Q: What does DFT-HSE06 give for the point defect Br<sub>I</sub> (site 1 of 2) in Bi1 I6 In2 Na1 [No. 146] (with 16.7% bromine)?
A: The c is 21.41 Å, the mean dopant–neighbour distance over the 4 closest atoms is 3.189 Å and the per-atom volume change ΔV/V<sub>0</sub> is -3.331 %.

Q: What does DFT-PBEsol give for Ag1 Bi1 Sn1 (100) [No. 107] (6.7 Å thick)?
A: The mean nearest-neighbour (NN) spacing is 2.882 Å, the geometric slab thickness excluding atomic radii is 4.820 Å and the minimum atomic pair distance r<sub>min</sub> is 2.822 Å.

Q: What does DFT (LDA) give for the (0001) surface of Ti3W4 [R-3m] (12.7 Å film)?
A: The work function Φ is 4.76 eV.

Q: What does DFT-r2SCAN give for Tl substituting for Pb (site 4 of 4) in Pb4Sn2S3Se3 [P1] (1 in 8) (remark: doubtful)?
A: The energy of substitution is 0.48 eV.

Task: estimate the DFT-r2SCAN result for Y substituting for Sr in SrAg5 [F-43m] (1 in 4).
Answer: average DOS within approximately ±0.4 eV of the Fermi level 0.427 states/eV per atom

Q: What does DD-RSH-CAM give for the point defect Vac<sub>Cs</sub> (q = 0) in CsH<sub>6</sub>AsC<sub>2</sub>Se<sub>2</sub> [No. 15] (periodic cell with 48 atoms)?
A: The net spin magnetization integrated over the cell is 1 μB.

Q: What does TM give for a neutral Sb vacancy in Cs2TiSb2 [Ibam] (30-atom cell) (remark: doubtful)?
A: The net spin magnetization integrated over the cell is 1 μB and the largest atomic spin magnetic moment is 0.878 μB.

Task: estimate the DFT (LDA) result for a neutral Cu vacancy (site 2 of 4) in Ag2Cu7Al3 [Imm2] (36-atom cell).
Answer: average DOS within approximately ±0.4 eV of the Fermi level 0.269 states/eV per atom

Task: estimate the DFT-PBEsol result for Ni4 Pd4 Rh1 [No. 139].
Answer: c<sub>13</sub> 180.5 GPa, c<sub>33</sub> 275.0 GPa, c<sub>44</sub> 123.9 GPa, largest atomic spin magnetic moment 0.934 μB, polycrystalline Poisson's ratio ν (Hill average) 0.324 and polycrystalline longitudinal sound velocity 5.457 km s⁻¹

Q: What does DD-PBE0 give for Rb5AgO2Te [P4/mmm]?
A: The calculated maximum gap around the Fermi energy is 3.609 eV and the calculated gap between the highest occupied and lowest unoccupied levels is 3.609 eV.

Q: What does HISS give for Hf1 Mg3 Zr12 [No. 123]?
A: The average DOS within approximately ±0.4 eV of the Fermi level is 0.817 states/eV per atom.

Q: What does DFT-HSE06 give for the point defect Zn<sub>Al</sub> in Ag1 Al1 Zr1 [No. 194] (1 of 12 replaced)?
A: The average DOS within approximately ±0.4 eV of the Fermi level is 0.562 states/eV per atom.

Q: What does DFT-HSE06 give for Ag2 Al1 Br6 Cl2 Ga1 [No. 1]?
A: The formation energy from the elements is -1.05 eV per atom.

Task: estimate the DFT-r2SCAN result for Ir3 Nb1 Si2 [No. 123].
Answer: calculated energy gap 0.00 eV

Task: estimate the DFT-HSE06 result for the point defect B<sub>Si</sub> (site 2 of 5) in Si5 Sn2 [No. 12] (1 of 30 replaced).
Answer: energy of substitution 1.56 eV

Task: estimate the DFT-r2SCAN result for As2 Ga3 In2 Sb3 (100) [No. 44] (8.6 Å thick).
Answer: CBM depth below vacuum 4.08 eV